With SevenNet-l3i5 (machine-learned potential), we obtain for Sc4CS2 (Cmmm) a shear modulus (Hill average) of 44.40 GPa, a Young's modulus (Hill average) of 110.2 GPa, a Poisson's ratio (Hill average) of 0.241, a longitudinal speed of sound in a polycrystal of 6.304 km/s, a transverse speed of sound in a polycrystal of 3.683 km/s and an elastic Debye temperature of 459.4 K.

With PET-OMAD-S (machine-learned potential), we obtain for In4BiSb2Se (I-42m, no. 121) (remark: without LO-TO splitting) a highest zone-center phonon frequency of 175 cm-1.

Calculations on FeZn2Cu (P4/mmm, no. 123) with PBEsol yield a density of states within about 0.2 eV of the Fermi level of 0.429 states/eV per atom, a mean Fermi velocity of 5.270 10⁵ m/s, a spin polarisation near the Fermi level of -32.27 %, a shear modulus (Hill average) of 54.67 GPa, a Young's modulus (Hill average) of 146.0 GPa and an elastic constant C11 of 278.1 GPa.

With r²SCAN+rVV10, we obtain for Sc2AgGa3 (P3m1, no. 156) (on the lattice of Sc2CuGa3) a calculated band gap of 0.0 eV.

Calculations on Ag5Sn (R32, no. 155) (+3.6% biaxial strain in the (10-10) plane, other dimensions held) with PBEsol yield a lowest optical phonon at the zone centre (negative if imaginary) of 51.44 cm⁻¹.

With SG4, we obtain for zinc-blende AlAs (F-43m) (+1.5% biaxial strain in the (001) plane, other dimensions held) an energy relative to the unstrained cell of 4.980 meV/atom and a mean in-plane stress, positive in tension of 2.321 GPa.

With PBEsol, we obtain for HfCdGa2 (P4/mmm, no. 123) a formation energy of -0.3 eV/atom.

Calculations on GaBAs2 (R3m) (at 5 GPa) with r2SCAN yield a volume of 17 Å³/atom.